Computed values

Within DFT (LDA), RhNi3Al4 in Im-3m is found to have a min. optical phonon freq. at Γ (imag. as negative) of 112.7 cm⁻¹. TiCoSi in P-62m (+2.4% uniaxial strain along [11-20]) was studied in DFT (LDA), where its electronic density of states near the Fermi level (within about 0.2 eV) equals 0.796 states/eV per atom, its energy difference ΔE with respect to the unstrained lattice equals 5.935 meV/atom and its axial stress under uniaxial loading (tensile positive) equals 5.745 GPa. Ca2AgAu in Fm-3m was studied in DFT-PBEsol, where its C44 equals 25.79 GPa, its Hill-averaged Poisson ratio equals 0.313, its polycrystalline longitudinal sound velocity equals 3.380 km s⁻¹, its transverse acoustic velocity vT in polycrystalline form equals 1.765 km s⁻¹ and its elastic Debye temperature θD equals 205.6 K. Within DFT-PBEsol, Ni2Cd3 in P-3m1 (on the lattice of Pd2Cd3) is found to have a calculated VBM–CBM gap of 0.00 eV.